DFT results

Crystal; Symmetry; Case; Functional; Remark; Result
aluminum hafnium sulfide (Al2HfS5); P-3m1, no. 164; -; r2SCAN+rVV10; -; "volumetric mass density 3.95 g cm⁻³; E_compound − E_competing phases 34 meV/atom; cohesive energy per atom 5.13 eV/atom; DOS at EF 0.10 per eV per atom"
Ba4ZnScRuMoO12; Pmmn; -; r2SCAN+U+rVV10; -; "volumetric mass density 6.55 g cm⁻³; E_compound − E_competing phases 3 meV/atom"
Li2FeF4; C2; -; r2SCAN+U; -; "maximum on-site magnetic moment 3.44 Bohr magnetons; saturation magnetic polarisation Js 0.00 T; energy change from FM to the most stable non-FM ordering -3 meV per magnetic atom"
lithium silver fluoride (Li2AgF6); P4_2/mnm, no. 136; transition: Néel; HSE06 fit to orders; -; "molecular-field Néel point (HSE06 fit to ordered spin states) 36 K; Weiss temperature θ from exchange constants fitted to HSE06 spin-configuration energies -35 K; magnon bandwidth from HSE06 energy mapping 19 meV"
Cu4O4TeS; P4/mmm; -; r2SCAN+rVV10; the magnetic order is undecided; magnetic moment per atom 0.2 Bohr magnetons per atom
lanthanum praseodymium aluminum oxide (LaPrAl2O6); Pmma, no. 51; -; r2SCAN; -; "shear strain at peak stress 25 %; ideal shear strength on the (001) plane along the a axis 19.0 GPa"
Ba3Ca2O5; P4; -; r2SCAN; -; average volume per atom 19 Å3/atom
MnCo7Ga3Al3; R3; -; r2SCAN; -; compression modulus 165 GPa
MnAg4SO3; P-3m1, no. 164; -; r2SCAN+rVV10; the magnetic order is undecided; magnetic moment per atom 0.0 Bohr magnetons per atom
niobium chromium carbide (Nb2Cr4C3); Pnma, no. 62; -; r2SCAN; -; enthalpy of formation -0.2 eV/atom
NiSnTe3; Cm; -; r2SCAN+rVV10; -; theoretical energy gap 0.0 eV
magnesium beryllium selenide (MgBeSe2); P3m1, no. 156; -; r2SCAN+rVV10; -; "volumetric mass density 4.24 g cm⁻³; E_compound − E_competing phases 41 meV/atom; cohesive energy per atom 3.94 eV/atom; DOS at EF 0.04 per eV per atom"